Task: estimate the RPBE on r²SCAN geometries result for vacancy-mediated migration of cobalt in OsAl (Pm-3m, no. 221) (substitutional on the Al site, paired with V_Al) (remark: in the lowest pair an atom of Os has filled the Al vacancy and left its own site empty).
Answer: Co magnetic moment in the lowest-energy configuration 0.95 Bohr magnetons